Formula  Symmetry  Case  Functional  Mean outward shift of the defect site's first shell of neighbours [Å]  Largest shift of a host atom [Å]
cubic Nb6PtGe  Pm-3  V_Ge (q = 0) center, periodic cell with 32 atoms  r²SCAN  0.083  0.097
monoclinic yttrium(III) selenide (Y2Se3)  C2/m  V_Se (q = 0) center (site 2 of 2), periodic cell with 30 atoms  r²SCAN  0.105  0.153
triclinic Hf2TiMo3N6  P1  V_Mo (q = 0) center (site 3 of 3), periodic cell with 36 atoms  r²SCAN  0.122  0.278
tetragonal CaMg4Ag2  P42/mnm  V_Mg (q = 0) center, periodic cell with 28 atoms  r²SCAN  -0.041  0.196
orthorhombic In5Bi2Te  Fmm2  V_Te (q = 0) center, periodic cell with 32 atoms  r²SCAN  -0.211  0.805
TiCo2Al3  P4/mmm  neutral Ti-on-Co antisite, 24-atom cell  r²SCAN  0.119  0.146